Formula, System, Method, Remark, Result
"Sb_Si in MoSi2(112) (tetragonal phase, Si termination, depth 4.4 Å)", -, BEEF-vdW on rescaled rev-vdW-DF2 geometries, the same calculation in rev-vdW-DF2 missed its lab check on pure metals, "substitution energy of Sb for Si (Sb referenced to gas-phase SbH3 minus 3/2 H2, Si to solid Si) 0.51 eV"
substitutional Rh on the Ti site in amorphous Ru50Ti50, mean over sites, RPBE on r²SCAN geometries, not checked against measurements; a learned potential made the glass; only 1 site gave a value, substitutional defect formation energy (bulk Rh and bulk Ti reservoirs) 0.31 eV
substitutional Ru on one Si site 0.4 Å below the Si-terminated ZrSi2(021) surface, "axes c < a < b, Ru relaxes off the site", RPBE on rescaled rev-vdW-DF2 geometries, the same calculation in rev-vdW-DF2 missed its lab check on pure metals, formation energy of substitutional Ru on the Si site (referenced to the elemental solids) -0.46 eV; energy change on moving the impurity to this site from an equivalent site 5.3 Å below the surface -1.33 eV
In substituting for one Co atom at a depth of 2.1 Å in Al/Co-terminated CoAl(110), -, RPBE on rescaled rev-vdW-DF2 geometries, "the same calculation in rev-vdW-DF2 missed its lab check on pure metals; metastable, as a structure with a displaced host atom lies over 1 eV lower", "In-for-Co substitutional energy with μ(In) = E(InH3, gas) − (3/2)E(H2, gas) and μ(Co) = E(FM bulk Co) per atom 0.85 eV; energy change on moving the impurity to this site from an equivalent site 4.1 Å below the surface -0.98 eV"
Si on Ta's site in amorphous TaN, mean over sites, RPBE on r²SCAN geometries, not checked against measurements; a learned potential made the glass, substitutional defect formation energy (bulk Si and bulk Ta reservoirs) 1.58 eV
substitutional F at a site 3.1 Å below the W(100) surface, F relaxes off the site, RPBE on rescaled rev-vdW-DF2 geometries, the same calculation in rev-vdW-DF2 missed its lab check on pure metals, ΔE for host + HF(g) → host with F replacing one W + ½ H2(g) + W(s) 4.84 eV; energy change on moving the impurity to this site from an equivalent site 4.6 Å below the surface -0.52 eV
Zn in place of one Al atom in the top plane of the Al-terminated γ-TiAl(110) surface, indices of the four-atom cell, r²SCAN+rVV10 on rescaled rev-vdW-DF2 geometries, the same calculation in rev-vdW-DF2 missed its lab check on pure metals; the slab may have a lower magnetic state, formation energy of substitutional Zn on the Al site (referenced to the elemental solids) 0.31 eV; energy change on moving the impurity to this site from an equivalent site 5.5 Å below the surface -0.14 eV
substitutional Zn at a site 4.2 Å below the Ru(0001) surface, -, BEEF-vdW on rescaled rev-vdW-DF2 geometries, the same calculation in rev-vdW-DF2 missed its lab check on pure metals, formation energy of substitutional Zn on the Ru site (referenced to the elemental solids) 0.42 eV
substitutional Mg on the Ta site in amorphous Ru50Ta50, mean over sites, RPBE on r²SCAN geometries, not checked against measurements; a learned potential made the glass; only 2 sites gave a value, substitutional defect formation energy (bulk Mg and bulk Ta reservoirs) 0.72 eV
W substituting for one Sc atom at a depth of 4.9 Å in Al/Sc-terminated Al3Sc(111), -, r²SCAN+rVV10 on rescaled rev-vdW-DF2 geometries, the same calculation in rev-vdW-DF2 missed its lab check on pure metals, formation energy of substitutional W on the Sc site (referenced to the elemental solids) 2.06 eV
substitutional As at a site 4.3 Å below the Rh(111) surface, -, r²SCAN+rVV10 on rescaled rev-vdW-DF2 geometries, the same calculation in rev-vdW-DF2 missed its lab check on pure metals; the slab may have a lower magnetic state, "substitution energy of As for Rh (As referenced to gas-phase AsH3 minus 3/2 H2, Rh to solid Rh) -0.66 eV"
single B-for-Ta substitution 1.3 Å under the terminating Al plane of Al3Ta(110), B relaxes off the site, rev-vdW-DF2, this method missed its lab check on pure metals, "substitution energy of B for Ta (B referenced to gas-phase BH3 minus 3/2 H2, Ta to solid Ta) 1.92 eV; energy change on moving the impurity to this site from an equivalent site 4.0 Å below the surface -0.10 eV"
single B-for-Ru substitution 1.3 Å under the terminating Al plane of RuAl(100), B relaxes off the site, RPBE on rescaled rev-vdW-DF2 geometries, the same calculation in rev-vdW-DF2 missed its lab check on pure metals, "substitution energy of B for Ru (B referenced to gas-phase BH3 minus 3/2 H2, Ru to solid Ru) 1.74 eV; energy change on moving the impurity to this site from an equivalent site 4.3 Å below the surface 0.34 eV"
substitutional O on one Sc site 2.6 Å below the Sc-terminated ScSi(010) surface, "axes c < a < b, O relaxes off the site", BEEF-vdW on rescaled rev-vdW-DF2 geometries, the same calculation in rev-vdW-DF2 missed its lab check on pure metals, "O-for-Sc substitutional energy with μ(O) = E(H2O, gas) − E(H2, gas) and μ(Sc) = E(solid Sc) per atom 2.18 eV; energy change on moving the impurity to this site from an equivalent site 4.8 Å below the surface -0.18 eV"
"Ag-doped ferromagnetic Co(0001) (one Co site substituted, 4.0 Å below the surface)", -, BEEF-vdW on rescaled rev-vdW-DF2 geometries, the same calculation in rev-vdW-DF2 missed its lab check on pure metals, Ag-on-Co substitutional formation energy E_form with chemical potentials from the elemental solids (Co ferromagnetic) 1.70 eV
"Pt_Si in δ-Ni2Si(100) (Ni termination, depth 3.1 Å)", axes b < a < c, RPBE on rescaled rev-vdW-DF2 geometries, "the same calculation in rev-vdW-DF2 missed its lab check on pure metals; the clean slab may be magnetic; a whole plane shifted sideways, so it may depend on the slab's size", formation energy of substitutional Pt on the Si site (referenced to the elemental solids) 1.84 eV